Computed values

| Compound | Symmetry | Theory | Result |
|---|---|---|---|
| YPd2ZnGa2 | P-3m1 | r2SCAN meta-GGA | Drude plasma energy ħΩ_p 5.45 eV; rms electron group velocity at EF 7.27 ×10⁵ m/s; ρλ 12.6 ×10⁻¹⁶ Ω m²; lowest plasma frequency ωp 4.27 eV; max. plasma freq. 5.96 eV; ρλ product along the best axis 10.9 ×10⁻¹⁶ Ω m² |
| WCr4Ru | F-43m | r2SCAN meta-GGA | Drude plasma energy ħΩ_p 3.62 eV; rms electron group velocity at EF 2.83 ×10⁵ m/s; ρλ 11.2 ×10⁻¹⁶ Ω m² |
| ordered YNi2Sn0.5Ge1.5 | P-4m2 | r2SCAN meta-GGA | Drude plasma energy ħΩ_p 4.87 eV; rms electron group velocity at EF 5.22 ×10⁵ m/s; ρλ 11.5 ×10⁻¹⁶ Ω m²; lowest plasma frequency ωp 4.57 eV; max. plasma freq. 5.01 eV; ρλ product along the best axis 10.4 ×10⁻¹⁶ Ω m² |
| Y2ScZrBi4 | P2/m | r2SCAN+rVV10 | Drude plasma energy ħΩ_p 3.38 eV; rms electron group velocity at EF 6.13 ×10⁵ m/s; ρλ 27.1 ×10⁻¹⁶ Ω m²; lowest plasma frequency ωp 3.22 eV; max. plasma freq. 3.49 eV; ρλ product along the best axis 25.5 ×10⁻¹⁶ Ω m² |
| Mg5PdAu2Sn2 | P4/mbm | r2SCAN meta-GGA | Drude plasma energy ħΩ_p 5.43 eV; rms electron group velocity at EF 8.71 ×10⁵ m/s; ρλ 15.8 ×10⁻¹⁶ Ω m²; lowest plasma frequency ωp 4.93 eV; max. plasma freq. 6.31 eV; ρλ product along the best axis 11.8 ×10⁻¹⁶ Ω m² |
| AuHf4N3 | P63/mmc | r2SCAN meta-GGA | Drude plasma energy ħΩ_p 4.02 eV; rms electron group velocity at EF 5.40 ×10⁵ m/s; ρλ 17.8 ×10⁻¹⁶ Ω m²; lowest plasma frequency ωp 2.74 eV; max. plasma freq. 4.52 eV; ρλ product along the best axis 14.2 ×10⁻¹⁶ Ω m² |
| YNi4Pt8 | I4/mmm | r2SCAN meta-GGA | Drude plasma energy ħΩ_p 3.99 eV; rms electron group velocity at EF 3.14 ×10⁵ m/s; ρλ 12.2 ×10⁻¹⁶ Ω m²; lowest plasma frequency ωp 3.74 eV; max. plasma freq. 4.45 eV; ρλ product along the best axis 9.47 ×10⁻¹⁶ Ω m² |
| Tl5U2Br12 | C2/m | r2SCAN+U | Drude plasma energy ħΩ_p 0.24 eV; rms electron group velocity at EF 0.49 ×10⁵ m/s; ρλ 472 ×10⁻¹⁶ Ω m²; lowest plasma frequency ωp 0.03 eV; max. plasma freq. 0.41 eV; ρλ product along the best axis 162 ×10⁻¹⁶ Ω m² |
| Y5IrAg4 | P4/mmm | r2SCAN meta-GGA | Drude plasma energy ħΩ_p 4.60 eV; rms electron group velocity at EF 5.25 ×10⁵ m/s; ρλ 13.0 ×10⁻¹⁶ Ω m²; lowest plasma frequency ωp 4.27 eV; max. plasma freq. 4.75 eV; ρλ product along the best axis 11.8 ×10⁻¹⁶ Ω m² |
| Y6Te3SeS2 | C2/m | r2SCAN+rVV10 | Drude plasma energy ħΩ_p 2.57 eV; rms electron group velocity at EF 4.66 ×10⁵ m/s; ρλ 37.0 ×10⁻¹⁶ Ω m²; lowest plasma frequency ωp 1.24 eV; max. plasma freq. 3.06 eV; ρλ product along the best axis 26.3 ×10⁻¹⁶ Ω m² |
| FeRh2Zn | Fm-3m | r2SCAN meta-GGA | Drude plasma energy ħΩ_p 5.10 eV; rms electron group velocity at EF 5.90 ×10⁵ m/s; ρλ 13.5 ×10⁻¹⁶ Ω m²; transport spin polarization 60 % |
| Rh3PdSb2 | Pmc21 | r2SCAN meta-GGA | Drude plasma energy ħΩ_p 2.67 eV; rms electron group velocity at EF 3.97 ×10⁵ m/s; ρλ 28.9 ×10⁻¹⁶ Ω m²; lowest plasma frequency ωp 2.03 eV; max. plasma freq. 3.25 eV; ρλ product along the best axis 21.4 ×10⁻¹⁶ Ω m² |
| Sc5Pb3 | P63/mcm | r2SCAN meta-GGA | Drude plasma energy ħΩ_p 1.52 eV; rms electron group velocity at EF 1.94 ×10⁵ m/s; ρλ 43.5 ×10⁻¹⁶ Ω m²; lowest plasma frequency ωp 1.47 eV; max. plasma freq. 1.61 eV; ρλ product along the best axis 36.6 ×10⁻¹⁶ Ω m² |
| Sr2MgAu3Ge4 | P-4m2 | r2SCAN meta-GGA | Drude plasma energy ħΩ_p 4.12 eV; rms electron group velocity at EF 6.27 ×10⁵ m/s; ρλ 20.4 ×10⁻¹⁶ Ω m²; lowest plasma frequency ωp 2.93 eV; max. plasma freq. 4.61 eV; ρλ product along the best axis 16.4 ×10⁻¹⁶ Ω m² |
| Sn2Se2S | Immm | r2SCAN+rVV10 | Drude plasma energy ħΩ_p 3.56 eV; rms electron group velocity at EF 6.05 ×10⁵ m/s; ρλ 25.1 ×10⁻¹⁶ Ω m²; lowest plasma frequency ωp 2.67 eV; max. plasma freq. 4.67 eV; ρλ product along the best axis 16.2 ×10⁻¹⁶ Ω m² |
| Th2Fe2In | Cmmm | r2SCAN meta-GGA | Drude plasma energy ħΩ_p 2.45 eV; rms electron group velocity at EF 2.58 ×10⁵ m/s; ρλ 23.0 ×10⁻¹⁶ Ω m²; lowest plasma frequency ωp 2.09 eV; max. plasma freq. 2.97 eV; ρλ product along the best axis 16.3 ×10⁻¹⁶ Ω m² |
| Cu2GeSe4 | I-42m | r2SCAN meta-GGA | Drude plasma energy ħΩ_p 3.21 eV; rms electron group velocity at EF 3.36 ×10⁵ m/s; ρλ 17.5 ×10⁻¹⁶ Ω m²; lowest plasma frequency ωp 3.20 eV; max. plasma freq. 3.23 eV; ρλ product along the best axis 17.5 ×10⁻¹⁶ Ω m² |
| In2Sn2Bi3 | Cmmm | r2SCAN+rVV10 | Drude plasma energy ħΩ_p 7.78 eV; rms electron group velocity at EF 11.5 ×10⁵ m/s; ρλ 9.91 ×10⁻¹⁶ Ω m²; lowest plasma frequency ωp 7.50 eV; max. plasma freq. 8.19 eV; ρλ product along the best axis 9.25 ×10⁻¹⁶ Ω m² |
| La10Ga3Te3 | P-62m | r2SCAN meta-GGA | Drude plasma energy ħΩ_p 1.77 eV; rms electron group velocity at EF 2.20 ×10⁵ m/s; ρλ 40.2 ×10⁻¹⁶ Ω m²; lowest plasma frequency ωp 1.36 eV; max. plasma freq. 2.38 eV; ρλ product along the best axis 27.1 ×10⁻¹⁶ Ω m² |
| LaFeRuGe2 | I-4m2 | r2SCAN meta-GGA | Drude plasma energy ħΩ_p 2.21 eV; rms electron group velocity at EF 2.60 ×10⁵ m/s; ρλ 28.2 ×10⁻¹⁶ Ω m²; lowest plasma frequency ωp 2.18 eV; max. plasma freq. 2.23 eV; ρλ product along the best axis 27.3 ×10⁻¹⁶ Ω m² |
| Sc5Cu3 | P4/mmm | r2SCAN meta-GGA | Drude plasma energy ħΩ_p 3.02 eV; rms electron group velocity at EF 2.94 ×10⁵ m/s; ρλ 17.0 ×10⁻¹⁶ Ω m²; lowest plasma frequency ωp 2.35 eV; max. plasma freq. 3.31 eV; ρλ product along the best axis 15.0 ×10⁻¹⁶ Ω m² |
| Pt8ZnAl2 | C2/m | r2SCAN meta-GGA | Drude plasma energy ħΩ_p 3.47 eV; rms electron group velocity at EF 3.41 ×10⁵ m/s; ρλ 16.2 ×10⁻¹⁶ Ω m²; lowest plasma frequency ωp 3.14 eV; max. plasma freq. 3.94 eV; ρλ product along the best axis 13.7 ×10⁻¹⁶ Ω m² |
| Hf6IrAl2 | P-62m | r2SCAN meta-GGA | Drude plasma energy ħΩ_p 3.74 eV; rms electron group velocity at EF 3.55 ×10⁵ m/s; ρλ 13.6 ×10⁻¹⁶ Ω m²; lowest plasma frequency ωp 2.17 eV; max. plasma freq. 5.71 eV; ρλ product along the best axis 6.73 ×10⁻¹⁶ Ω m² |
| Pd3Cu2Zn | P4/mmm | r2SCAN meta-GGA | Drude plasma energy ħΩ_p 5.92 eV; rms electron group velocity at EF 9.37 ×10⁵ m/s; ρλ 13.3 ×10⁻¹⁶ Ω m²; lowest plasma frequency ωp 5.83 eV; max. plasma freq. 5.96 eV; ρλ product along the best axis 13.0 ×10⁻¹⁶ Ω m² |